MACE-MPA-0 (machine-learned potential) run on Cu2ZnSnO4 (space group P-3m1) finished: elastic stiffness constant C44 = 17.07 GPa